DFT results

[r2SCAN+rVV10] AgTeSe3 [C2/m]: ħω_p = 0.74 eV, Fermi velocity vF (rms) = 2.87 ×10⁵ m/s, bulk resistivity × electron mean free path = 298 ×10⁻¹⁶ Ω m², minimum plasma frequency = 0.45 eV, highest plasma frequency ωp in any direction = 1.00 eV, resistivity–mean free path product along the best axis = 158 ×10⁻¹⁶ Ω m²
[r2SCAN] YNiIr2Al4 [R-3m]: total DOS at the Fermi energy calculated with SOC = 0.47 per eV per atom, cohesive energy with SOC = 5.28 eV/atom